First-principles data

ScZrAu2 (P4/mmm) / r²SCAN / μ_Zr 0.49 μB